Calculated properties

## Cs2AuBrF8 (space group Immm)
r²SCAN results
theoretical smallest same-k valence-to-conduction gap with SOC: 2.79 eV

## C15H13N3 (space group P-1)
r2SCAN+rVV10 results
elastic stiffness constant C44: 8.2 GPa
elastic stiffness constant C55: 3.5 GPa
elastic stiffness constant C66: 1.9 GPa
elastic stiffness constant C14: -0.9 GPa
elastic stiffness constant C15: -1.7 GPa
elastic stiffness constant C16: 1.0 GPa

## Ra2La4CuPtO10 (space group Cmmm)
HSE results
theoretical minimum direct band gap: 3.29 eV
theoretical E_gap with SO coupling: 3.16 eV

## Ca2Au3 (space group P4/mbm)
r²SCAN results
imaginary dielectric function ε_2 (interband only) at 0.5 eV: 24
imaginary dielectric function ε_2 (interband only) at 0.75 eV: 18
imaginary dielectric function ε_2 (interband only) at 1 eV: 31
imaginary dielectric function ε_2 (interband only) at 1.25 eV: 33
imaginary dielectric function ε_2 (interband only) at 1.5 eV: 28
imaginary dielectric function ε_2 (interband only) at 2 eV: 11